{"compound": "tetragonal ZrCuGe", "space_group": "P4/nmm", "method": "r²SCAN-L", "density of states within about 0.4 eV of the Fermi energy [states/eV per atom]": 0.394}